Computed values

PBEsol run on ScTi₃N₄ (scandium titanium nitride) in R3̄m finished: density of states within about 0.4 eV of the Fermi energy = 0.345 states/eV per atom, GH = 195.7 GPa, E_Hill = 475.3 GPa, C11 = 528.2 GPa, C12 = 141.3 GPa, C13 = 161.2 GPa
LDA run on ordered W₀.₇₅Mo₀.₂₅Si₂ in Pmmm finished: density of states within about 0.4 eV of the Fermi energy = 0.139 states/eV per atom
LDA run on PdCuSi₂Ge₂ in R3m, antimony-for-silicon substitution (SbSi) (10-fold site), 1-in-8 replacement finished: density of states within about 0.4 eV of the Fermi energy = 0.378 states/eV per atom
PBE run on Ag-Li-Al-Sn compound AgLi₅AlSn in R3m, magnesium-for-silver substitution (MgAg), 1-in-4 replacement finished: density of states within about 0.4 eV of the Fermi energy = 0.324 states/eV per atom
rSCAN run on NiSbS in P2₁3, lead-for-antimony substitution (PbSb), doped with 25% lead finished: density of states within about 0.4 eV of the Fermi energy = 0.454 states/eV per atom
AM05 run on ω-WB₂, tantalum-for-tungsten substitution (TaW), doped with 25% tantalum finished: density of states within about 0.4 eV of the Fermi energy = 0.259 states/eV per atom
r2SCAN run on Y-Ni-Pt compound YNi₂Pt₃ in Cmmm finished: density of states within about 0.4 eV of the Fermi energy = 0.735 states/eV per atom, spin polarization around the Fermi energy = -25.83 %, maximum local spin moment = 0.612 μB
revPBE+D3(BJ) run on AgTe3 in Im-3m (remark: doubtful) finished: density of states within about 0.4 eV of the Fermi energy = 0.496 states/eV per atom
LDA run on NbWO₄ (niobium tungsten oxide) in P6̄m2, neutral vacant oxygen site (VO) (next to 3 W), periodic cell with 24 atoms (remark: doubtful) finished: density of states within about 0.4 eV of the Fermi energy = 0.345 states/eV per atom
r2SCAN run on Sn2Si3CGe4 in Imm2, Bi substituting for Ge (site 1 of 4), 25% Bi finished: density of states within about 0.4 eV of the Fermi energy = 0.142 states/eV per atom
WC run on PdSe2 in Pa-3 finished: density of states within about 0.4 eV of the Fermi energy = 0.566 states/eV per atom
r2SCAN run on TiIrSi₂ (titanium iridium silicide) in Pmc2₁, neutral vacant silicon site (VSi) (next to 4 Ir, 2 Si and 3 Ti), periodic cell with 32 atoms finished: density of states within about 0.4 eV of the Fermi energy = 0.546 states/eV per atom
r2SCAN run on W-Ta compound W₂Ta₃ in Fmmm, neutral antisite tantalum on the tungsten sublattice (TaW), periodic cell with 35 atoms finished: density of states within about 0.4 eV of the Fermi energy = 0.869 states/eV per atom
LDA run on Hf₂ZrN₂ (hafnium zirconium nitride) in P2/m finished: density of states within about 0.4 eV of the Fermi energy = 0.442 states/eV per atom
PBE run on ordered Zr₀.₇₅Ti₀.₂₅N in Pm3̄m finished: density of states within about 0.4 eV of the Fermi energy = 0.391 states/eV per atom
r2SCAN run on GaAlNAs in P3m1 finished: density of states within about 0.4 eV of the Fermi energy = 0.055 states/eV per atom
LDA run on Y₆GaB₂Pb in P4/mmm finished: density of states within about 0.4 eV of the Fermi energy = 0.588 states/eV per atom
PBEsol run on 3R-CaSi2 in R-3m, Sb substituting for Si, under -1.2% of biaxial strain in the (0001) plane, 3.12% Sb finished: density of states within about 0.4 eV of the Fermi energy = 0.260 states/eV per atom
SCAN run on TiRuO4 in P-421m finished: density of states within about 0.4 eV of the Fermi energy = 0.474 states/eV per atom
PBE run on CuSnO2 in Pm, neutral Sn vacancy (site 3 of 3), 24-atom cell finished: density of states within about 0.4 eV of the Fermi energy = 0.421 states/eV per atom
PBEsol run on tetragonal Pt₂Si, palladium-for-platinum substitution (PdPt), 1-in-16 replacement finished: density of states within about 0.4 eV of the Fermi energy = 0.275 states/eV per atom
PBE run on AgCu2Al in Cmmm, Co substituting for Cu, 1 in 16 finished: density of states within about 0.4 eV of the Fermi energy = 0.342 states/eV per atom, spin polarization around the Fermi energy = -11.25 %, net μ_spin per cell = 0.785 μB, maximum local spin moment = 0.816 μB
MS2 run on SiGe in Iba2 finished: density of states within about 0.4 eV of the Fermi energy = 0.075 states/eV per atom
GFN1-xTB (tight binding) run on 1T-PtSe₂ in P3̄m1, indium-for-platinum substitution (InPt), 1-in-9 doping, with +2.4% equibiaxial strain parallel to (0001) finished: density of states within about 0.4 eV of the Fermi energy = 0.319 states/eV per atom
vdW-DF-cx run on PtPdTe₂S₂ in Pm, bromine-for-tellurium substitution (BrTe) (3-fold site), 1-in-8 replacement finished: density of states within about 0.4 eV of the Fermi energy = 0.340 states/eV per atom
r2SCAN+rVV10 run on Pd₂Ni₂SiGe₃ in Pm, arsenic-for-silicon substitution (AsSi), 1-in-4 replacement finished: density of states within about 0.4 eV of the Fermi energy = 0.337 states/eV per atom
PBEsol run on Nb2CN in P-3m1, neutral C-on-N antisite, under +2% of biaxial strain in the (0001) plane, 36-atom cell finished: density of states within about 0.4 eV of the Fermi energy = 0.427 states/eV per atom
rSCAN run on Mg₆GaSb (magnesium gallium antimonide) in Pmm2 finished: density of states within about 0.4 eV of the Fermi energy = 0.406 states/eV per atom
PBEsol run on IrWO5 in Amm2, neutral O vacancy (next to 2 Ir and 1 W), 28-atom cell finished: density of states within about 0.4 eV of the Fermi energy = 0.304 states/eV per atom
optB88-vdW run on InSbTe₃ in R3m, neutral antisite tellurium on the indium sublattice (TeIn), periodic cell with 35 atoms (remark: doubtful) finished: density of states within about 0.4 eV of the Fermi energy = 0.283 states/eV per atom
WC run on GeIn₂Te₄, two-dimensional structure finished: density of states within about 0.4 eV of the Fermi energy = 0.297 states/eV per atom
PBEsol run on TaW₂MoN₄ (tantalum tungsten molybdenum nitride) in Amm2, carbon-for-nitrogen substitution (CN) (next to 2 Ta and 4 W), doped with 25% carbon finished: density of states within about 0.4 eV of the Fermi energy = 0.358 states/eV per atom